Computed values

## (100) silicon with a 2×1 dimer reconstruction and every dimer atom singly Cl-terminated, etch step (*Ge)(*Si)SiCl2 + Cl(g) → (*Ge)SiCl3 + *Si• (Cl• breaking the Si-Si back bond; once the site has reacted with 1 Cl2; Ge in place of one of the site's Si neighbours), simulation box with 1.18 nm² in-plane area
HSE06-D3(BJ)//r²SCAN+rVV10 results
remark: includes the strain of a crowded layer; its k-points omit Γ, so the gap may be too wide
computed thin-slab bandgap (before the etch step, surface states included): 1.93 eV
HOMO level of the slab before the etch step (E_vac = 0): -6.38 eV
pre-reaction lowest unoccupied energy level of the slab with respect to vacuum: -4.45 eV

## (100) germanium with a 2×1 dimer reconstruction and every dimer atom singly H-terminated, etch step F2(g) → F (on a further Ge) + F (on the site's own Ge), with none of the surface's bonds parted, though Ge-Ge is stretched to 3.0 Å (the first reaction of F2 near the Ge-Ge back bond of (*Ge)2(*GeH)GeH), simulation box with 1.28 nm² in-plane area
HSE06-D3(BJ)//r²SCAN+rVV10 results
remark: its k-points omit Γ, so the gap may be too wide
computed thin-slab bandgap (before the etch step, surface states included): 1.75 eV
HOMO level of the slab before the etch step (E_vac = 0): -5.11 eV
pre-reaction lowest unoccupied energy level of the slab with respect to vacuum: -3.36 eV

## (101) surface of α-cristobalite SiO2 with 4.9 Q³ silanols per nm², reaction O-Si(SiCl3)Cl2* + H2O + NH3 → O-Si(SiCl3)Cl(OH)* + NH3·HCl (co-reactant's ligand exchange; following O-H* + Si2Cl6 → O-Si(SiCl3)Cl2* + HCl; the grafted Si is bonded to one O of the surface; SiCl3 = trichlorosilyl), simulation box cross-sectional area: 1.63 nm2
HSE06-D3(BJ)//r²SCAN+rVV10 results
computed electronic gap of the thin slab model with its surface states prior to the reaction step: 6.80 eV
E_HOMO (slab, vs. vacuum, before reaction): -8.32 eV
lowest unoccupied energy level of the starting slab with respect to vacuum: -1.52 eV
computed band gap Eg of the thin slab with surface states at the transition-state geometry: 6.20 eV

## (0001)-oriented beta-Si3N4 with surface concentrations of 6.0 NH2/nm2 and 6.0 NH/nm2, reaction Si-N-H* + Ti(NMe2)4 → Si-N-Ti(NMe2)3* + HNMe2 (next cycle's ligand exchange; following N-H* + SiCl4 → N-SiCl3* + HCl and then N-SiCl3* + NH3 → N-SiCl2(NH2)* + HCl and then N-SiCl2(NH2)* + NH3 → N-SiCl(NH2)2* + HCl and then N-SiCl(NH2)2* + NH3 → N-Si(NH2)3* + HCl; the grafted Si is bonded to one NH of the surface), simulation box cross-sectional area: 1.50 nm2
r²SCAN+rVV10 results
computed electronic gap of the thin slab model with its surface states prior to the reaction step: 3.64 eV
computed band gap Eg of the thin slab with surface states at the transition-state geometry: 2.70 eV
computed thin-slab band gap with surface states for the product surface after any gaseous product has desorbed: 3.17 eV

## Si0.5Ge0.5(100)(2×1) with two Cl per dimer (one on each atom), etch step (*Si)2SiCl2 + Cl2(g) → (*Si)SiCl3 + *SiCl (Cl2 breaking the Si-Si back bond; once the site has reacted with 1 Cl2), Si site with initial bond lengths Si–Cl 2.04 and 2.06 Å, Si–Si 2.33 and 2.33 Å, cleavage of the 2.33 Å bond, 1.22 nm² surface cell
HSE06-D3(BJ)//r²SCAN+rVV10 results
remark: includes the strain of a crowded layer; its k-points omit Γ, so the gap may be too wide; one random arrangement of the alloy
computed thin-slab bandgap (before the etch step, surface states included): 1.84 eV
HOMO level of the slab before the etch step (E_vac = 0): -6.57 eV
pre-reaction lowest unoccupied energy level of the slab with respect to vacuum: -4.73 eV
computed energy gap Eg of the thin slab with its surface states at the transition state: 1.19 eV
computed band gap of the thin slab with adsorbed products, including surface states: 2.04 eV